Simulation summary

formula  system  method  remark  activation barrier with respect to the separately adsorbed reactants [eV]
reaction Ru(chd)* + O* → Ru* + cyclo[CH(O)CH2CH2CHCHCH]* on Ru(10-15)  chd: 1,3-cyclohexadiene  optB88-vdW//rev-vdW-DF2  the same calculation in rev-vdW-DF2 missed its lab check; the barrier may be too low, as DFT didn't follow the whole path; the barrier may be far too high, as the path may not begin at the reactant's lowest pose; only an estimate, as no saddle converged  1.66